According to r²SCAN+rVV10, the (201) surface of Sb2Se3 (space group C2/m) (ending in Se over Se and Sb, from the bulk band edges) has a CBM depth below vacuum of 4.66 eV. As measured, Sb2Se3 (Pnma) has an electron affinity of 4.15 eV.